* Ba2PaO3N (space group Immm, #71): DFT-r2SCAN energy separation between the two highest valence bands 1.23 eV
* KLiWO4 (space group Cc): DFT-r2SCAN energy separation between the two highest valence bands 0.01 eV
* Mg3Mo2O8(OH)2 (space group P21/c, #14): DFT-r2SCAN energy separation between the two highest valence bands 0.00 eV
* C3H10Br3NSn (space group P21, #4): r2SCAN+rVV10 energy separation between the two highest valence bands 0.38 eV
* SrNbO2N (space group I4cm, #108): DFT-r2SCAN energy separation between the two highest valence bands 0.19 eV
* SrGa2Se4 (space group Cccm, #66): r2SCAN+rVV10 energy separation between the two highest valence bands 0.00 eV
* RbThReN4 (space group P21/m): DFT-r2SCAN energy separation between the two highest valence bands 0.00 eV
* Ba3SnNb2O9 (space group P-3m1, #164): DFT-r2SCAN energy separation between the two highest valence bands 2.26 eV
* Fr2Rb2OAt2 (space group I4/mmm, #139): r2SCAN+rVV10 energy separation between the two highest valence bands 0.00 eV
* KSn2Se4 (space group Cm, #8): r2SCAN+rVV10 energy separation between the two highest valence bands 0.25 eV
* Sr2ThH8 (space group Immm, #71): DFT-r2SCAN energy separation between the two highest valence bands 0.43 eV
* C28H34CdN6O10 (space group P-1): r2SCAN+rVV10 energy separation between the two highest valence bands 0.02 eV
* Li2PtF6 (space group P42/mnm, #136): DFT-r2SCAN energy separation between the two highest valence bands 0.00 eV
* Y2GeO5 (space group Pnma): DFT-r2SCAN energy separation between the two highest valence bands 0.00 eV
* Sr5Bi2OS (space group P4/mmm, #123): r2SCAN+rVV10 energy separation between the two highest valence bands 0.00 eV
* Rb3AgGe4 (space group Pmmn, #59): DFT-r2SCAN energy separation between the two highest valence bands 0.00 eV
* Na2NdHoO4 (space group I-4m2, #119): DFT-r2SCAN energy separation between the two highest valence bands 0.00 eV
* C19H15NOS2 (space group P21, #4): r2SCAN+rVV10 energy separation between the two highest valence bands 0.00 eV
* Y4GeO8 (space group Pnma, #62): DFT-r2SCAN energy separation between the two highest valence bands 0.00 eV
* ordered Mg0.25Hg0.25Cd0.5S (space group I-42m, #121): r2SCAN+rVV10 energy separation between the two highest valence bands 0.00 eV
* BiTa7O19 (space group P6322, #182): DFT-r2SCAN energy separation between the two highest valence bands 0.00 eV
* Rb2GaAs2 (space group P21/c): r2SCAN+rVV10 energy separation between the two highest valence bands 0.00 eV
* K3AcNb2O8 (space group P-3m1): DFT-r2SCAN energy separation between the two highest valence bands 0.00 eV
* MgCoGaO4 (space group P4122, #91): r2SCAN+U energy separation between the two highest valence bands 0.00 eV
* RbAlAs2O7 (space group P-1, #2): DFT-r2SCAN energy separation between the two highest valence bands 0.13 eV
* Ba3Sc2H2O5 (space group I4/mmm, #139): DFT-r2SCAN energy separation between the two highest valence bands 0.00 eV
* KSbBr4 (space group C2/c): r2SCAN+rVV10 energy separation between the two highest valence bands 0.12 eV
* C20H16 (space group P-1, #2): r2SCAN+rVV10 energy separation between the two highest valence bands 0.08 eV
* Na3AlO3 (space group P21/c, #14): DFT-r2SCAN energy separation between the two highest valence bands 0.00 eV
* TlPbPSe4 (space group Pna21): r2SCAN+rVV10 energy separation between the two highest valence bands 0.00 eV
* MgSeO4 (space group Cmce): DFT-r2SCAN energy separation between the two highest valence bands 0.00 eV
* La4Ga6O15 (space group Ima2, #46): DFT-r2SCAN energy separation between the two highest valence bands 0.00 eV